Simulation summary

At the r2SCAN meta-GGA level, the point defect Rh(Sn) in rutile SnO2 (lowest-energy configuration for each charge state) (remark: the supercell may bias an open shell's anisotropy; not checked against measurements) shows a slope of defect formation energy vs. (001) biaxial tensile strain, charge state +1, Fermi level at VBM of 99 meV/% and a rate of change of formation energy with axial tensile strain, stress applied along [100] only, charge +1, electron chemical potential at the valence band maximum of 20 meV/%.
At the r2SCAN meta-GGA level, the N(O)-Zr(Sc) associate in cubic Sc2O3 (Ia-3, no. 206) (lowest-energy configuration for each charge state) (remark: the supercell may bias an open shell's anisotropy; not checked against measurements) shows a lower bound over defect orientations of the formation energy change per unit tensile biaxial strain in the (001) plane, charge +1, Fermi level at VBM of -70 meV/%, a biaxial strain coefficient of the defect formation energy ((001) plane, tensile positive), highest value over all orientations, charge state +1, Fermi energy at the valence-band edge of -34 meV/%, a dE_f/dε for uniaxial stress ∥ [110] (ε > 0 in tension, q = +1, EF = E_VBM, min. over orientations) of -35 meV/% and a max ∂E_form/∂ε for [110] uniaxial stress, tension positive, maximum taken over orientations, charge state q = +1, εF = VBM of -11 meV/%.
According to DD-r2SCAN, the Sc(Mg)-V(O) associate in MgO (lowest-energy configuration for each charge state) (remark: the pair may not be bound; the supercell may bias an open shell's anisotropy; not checked against measurements) has a lower bound over defect orientations of the formation energy change per unit tensile biaxial strain in the (001) plane, charge +2, Fermi level at VBM of -141 meV/%, a biaxial strain coefficient of the defect formation energy ((001) plane, tensile positive), highest value over all orientations, charge state +2, Fermi energy at the valence-band edge of -128 meV/%, a dE_f/dε for uniaxial stress ∥ [110] (ε > 0 in tension, q = +2, EF = E_VBM, min. over orientations) of -66 meV/% and a max ∂E_form/∂ε for [110] uniaxial stress, tension positive, maximum taken over orientations, charge state q = +2, εF = VBM of -60 meV/%.
At the HSE06 hybrid DFT level, the Ca(Hf)-Nb(Hf) associate in monoclinic HfO2 (P21/c, no. 14) (lowest-energy configuration for each charge state) (remark: the supercell may bias an open shell's anisotropy; not checked against measurements) shows a slope of defect formation energy vs. (001) biaxial tensile strain, charge state -2, Fermi level at VBM of -194 meV/% and a rate of change of formation energy with axial tensile strain, stress applied along [100] only, charge -2, electron chemical potential at the valence band maximum of -121 meV/%.
According to HSEsol, Ca on Ga's site next to Hf on Ga's site in β-Ga2O3 (C2/m) (in its lowest form at each charge) (remark: the supercell may bias an open shell's anisotropy; not checked against measurements) has a slope of defect formation energy vs. (001) biaxial tensile strain, charge state +1, Fermi level at VBM of -308 meV/% and a rate of change of formation energy with axial tensile strain, stress applied along [100] only, charge +1, electron chemical potential at the valence band maximum of -53 meV/%.
According to HSE06 hybrid DFT, the Mg(Al)-Mg(Al) associate in theta-Al2O3 (C2/m, no. 12) (lowest-energy configuration for each charge state) (remark: the supercell may bias an open shell's anisotropy; not checked against measurements) has a slope of defect formation energy vs. (001) biaxial tensile strain, charge state +1, Fermi level at VBM of -366 meV/% and a rate of change of formation energy with axial tensile strain, stress applied along [100] only, charge +1, electron chemical potential at the valence band maximum of -143 meV/%.
According to r2SCAN meta-GGA, the Al(Si)-C(Si) associate in α-quartz SiO2 (lowest-energy configuration for each charge state) (remark: the supercell may bias an open shell's anisotropy; not checked against measurements) has a slope of defect formation energy vs. (001) biaxial tensile strain, charge state +1, Fermi level at VBM of -8 meV/%, a dE_f/dε for uniaxial stress ∥ [100] (ε > 0 in tension, q = +1, EF = E_VBM, min. over orientations) of -23 meV/% and a max ∂E_form/∂ε for [100] uniaxial stress, tension positive, maximum taken over orientations, charge state q = +1, εF = VBM of 35 meV/%.
At the DD-r2SCAN level, Al on Si's site next to Al on Si's site in Si2N2O (Cmc21) (in its lowest form at each charge) (remark: the supercell may bias an open shell's anisotropy; not checked against measurements) shows a dE_f/dε for biaxial strain in the (001) plane, tension positive, q = 0 of -183 meV/% and a dE_f/dε (uniaxial stress ∥ [100], tensile ε > 0, q = 0) of -98 meV/%.